At the LDA level, rhombohedral SrHfF$_{6}$ in R-3m, no. 166 shows a mean electronic dielectric constant ε$_{∞}$ of 2.412, a mean long-wavelength refractive index of 1.553 and a double refraction (n$_{e}$ − n$_{o}$) of 0.028.
At the MS2 level, tetragonal Sc$_{2}$TiAlN in P4/mmm, no. 123 shows a heat of formation of -1.04 eV per atom.
At the HSE12s level, tetragonal Sc$_{4}$P$_{3}$Se in I4/mmm, no. 139 shows a theoretical band gap of 0.00 eV.
At the optB88-vdW level, orthorhombic Sn$_{3}$CSi$_{2}$ in Imm2, no. 44 shows a heat of formation of 0.43 eV per atom.
According to r²SCAN, tetragonal Sc$_{3}$Zr in P4/mmm, no. 123 has a phonon-limited basal-plane resistivity at 300 K of 65.62 uOhm cm, a phonon resistivity ρ$_{ph}$ parallel to c at T = 300 K of 94.95 uOhm cm, an electron-phonon coupling constant λ of 0.717 and an average distance an electron travels between collisions at 300 K of 1.893 nm.
At the PBEsol level, tetragonal Fe$_{2}$Co in I4/mmm, no. 139 (under 8 GPa pressure) (remark: without LO-TO splitting) shows a highest phonon wavenumber at q = 0 (without LO–TO splitting) of 337 cm⁻¹.
At the LDA level, B4NAs3 in Pmm2 shows a theoretical direct gap E$_{g}$,dir of 0.163 eV.
According to LDA, cubic MnSi$_{4}$ in Im-3m, no. 229 has a density of states within about 0.2 eV of the Fermi energy of 0.621 states/eV per atom, a spin polarisation near the Fermi level of -21.22 % and a maximum local spin moment of 1.060 μ_B.
At the HSE06 level, CaSWO6 in P3 shows a heat of formation of -2.03 eV per atom.
According to PBEsol, rhombohedral ordered ZnS$_{0.5}$Te$_{0.5}$ in R3m, no. 160 has a volume of 23.4 Å³ per atom.
At the SevenNet-l3i5 (machine-learned potential) level, tetragonal AgGa$_{4}$AlSe$_{8}$ in P-42m, no. 111 shows a G$_{Hill}$ of 15.92 GPa, a VRH Young's modulus of 40.65 GPa, a c$_{11}$ of 48.83 GPa, a c$_{12}$ of 30.08 GPa, a c$_{13}$ of 20.29 GPa and a c$_{33}$ of 38.96 GPa.
According to EAM (force field), orthorhombic Pt$_{5}$Al$_{3}$ in Cmmm, no. 65 (remark: doubtful: it relaxed to a cell whose proportions differ from the given one's by over 8%) has a K$_{0}$ of 216 GPa.
According to GW (G0W0 from PBEsol), triclinic ordered AgIn$_{0.5}$Al$_{0.5}$SSe in P1, no. 1 has a theoretical direct gap E$_{g}$,dir of 1.695 eV.
According to PBEsol, orthorhombic Ba$_{2}$AlNi$_{3}$Ge$_{4}$ in C222, no. 21 has a ρ$_{calc}$ of 6.468 g/cm3, a mean distance to the closest neighbouring atom of 2.552 Å, a lattice parameter along the a axis of 5.953 Å, a b-axis length of 11.27 Å, a unit-cell edge length c of 5.879 Å and an average nearest-neighbor distance around Al (CN = 4) of 2.512 Å.
At the AM05 level, tetragonal Hf$_{3}$Si$_{2}$ in P4/mbm, no. 127 shows a volume of 17.5 Å³ per atom.
At the LDA level, orthorhombic ordered In$_{0.25}$Ga$_{0.5}$Al$_{0.25}$As in Pmm2, no. 25 ((100)-plane biaxial strain: +2.4%) shows a volume of 24.3 Å³ per atom.